DFT results

With PBEsol+SOC, we obtain for FePd2Pt (space group Fmmm) a net moment of 1.00 μB per atom. Calculations on tetragonal CoCu2Ba2O2S2 (space group I4/mmm) (under 12 GPa pressure) with HSE06 hybrid DFT yield a net moment of 0.30 μB per atom. With r2SCAN+rVV10, we obtain for trigonal V2W2SSe7 (space group P3m1) (lattice fixed to that of W2Mo2SSe7) a net moment of 0.16 μB per atom. Calculations on HfCo2Cu (space group P4/mmm) (on the lattice of HfRh2Cu) with optPBE-vdW yield a net moment of 0.21 μB per atom. Calculations on MnAlTe (space group F-43m) (on the lattice of MnRhTe) with TM yield a net moment of 1.02 μB per atom. With HSE06+D3(BJ), we obtain for V4Se4BrCl3 (space group Cm) a net moment of 0.67 μB per atom. Calculations on VCu3 (space group Pm-3m) (on the lattice of VIr3) with HSE06 hybrid DFT yield a net moment of 0.98 μB per atom. Calculations on orthorhombic Mn2FeSi3 (manganese iron silicide) (space group Cmmm) with HSE12 yield a net moment of 1.23 μB per atom. Calculations on cubic Sc6TaVO2 (scandium tantalum vanadium oxide) (space group Fm-3m) with DFT-LDA yield a net moment of 0.19 μB per atom. With PBEsol+SOC, we obtain for Y2Co2In (space group Immm) a net moment of 0.09 μB per atom. With r2SCAN meta-GGA, we obtain for tetragonal CrSi2 (chromium silicide) (space group P4/mmm) (remark: not the ground state) a net moment of 0.61 μB per atom. Calculations on trigonal MnTe2 (manganese telluride) (space group P-3m1) with LDA (VWN) yield a net moment of 1.02 μB per atom. Calculations on VWS4 (space group Amm2) (on the lattice of NbWS4) with vdW-DF-cx yield a net moment of 0.10 μB per atom. Calculations on tetragonal Y-Co-Ga compound Y3Co2Ga (space group P4/mmm) (biaxially strained by -2.25% in the (001) plane, cell otherwise fixed) with HLE17 (remark: doubtful) yield a net moment of 0.17 μB per atom. Calculations on tetragonal Mn-Co-In-Ga compound Mn2Co4In3Ga3 (space group I4/mmm) with HSEsol yield a net moment of 1.09 μB per atom. With r2SCAN meta-GGA, we obtain for hexagonal VSe (vanadium selenide) (space group P63/mmc) (-1.6% biaxial strain parallel to (0001)) (remark: not the ground state) a net moment of 1.50 μB per atom.